Formula & Space group & Case & Method & Remark & Surface energy [J/m²] \\
\hline
In2Au2Ni3 & #166 & (0001) slab, thickness t = 13.3 Å & PBEsol & - & 1.3 \\
Al2AgAu2Sr & #164 & (11-20) slab, thickness t = 8.8 Å & r²SCAN+rVV10 & doubtful: it includes the strain energy of another functional's geometry & 1.2 \\